When hexagonal NaBeP (P-6m2) is calculated with HSE06, the calculated band gap is 1.25 eV.
We ran HSE06 on monoclinic MgCd2V2O8 (P21/c) and found that its calculated band gap is 4.30 eV.
When cubic CoSbSe (P213) is calculated with DD-r2SCANH with spin-orbit coupling, the calculated band gap is 0.88 eV.
When monoclinic BaMg7Al4Te14 (Cm) is calculated with r2SCANh, the calculated band gap is 3.00 eV.